Calculated properties

Compound, Space group, System, lab value, Functional, Remark, Calculated energy gap [eV]
BaSrFeBiO6, "F-43m, no. 216", +1% uniaxial strain along [110], -, HSE03, not the ground state, 0.0
MoW2O9, "Cmmm, no. 65", +3% uniaxial strain along [001], -, DFT-r2SCAN, -, 0.5
InAlN2, "R3m, no. 160", at 3 GPa, "Al0.5In0.5N (alloy, wurtzite, P63mc): optical gap = 2.56 eV (film, sputtered on sapphire, degenerate n-type 10^20-10^21 cm-3, Burstein-Moss shifted)", PBE0@PBE, -, 2.6
CsPbClI2, "Pmmm, no. 47", at 4 GPa, -, DFT-HSE06, -, 2.6
NaBaTiBiO6, F-43m, +2% uniaxial strain along [001], -, DFT-PBE, doubtful, 0.6
SnSb2Se2Te2, R-3m, "+1.6% biaxial strain in the (0001) plane, other dimensions held", -, SCAN, -, 0.0
CdHg2Te3, "C2, no. 5", -, -, DFT-PBEsol, -, 0.4
GaAlNBi, "Pmm2, no. 25", -, -, DFT-PBE, -, 0.0
W2MoReSe8, Pm, -, -, PBE+D3(BJ), -, 0.0
MoWO6, "P4mm, no. 99", +1.5% biaxial strain in the (001) plane, -, HSE06@PBE, -, 1.8
In4Cl3Br, P4/mmm, at 1.5 GPa, -, optB88-vdW, -, 1.1
Ga4Te2SeS, P3m1, -2.4% biaxial strain in the (0001) plane, -, GW (G0W0@PBE), -, 1.0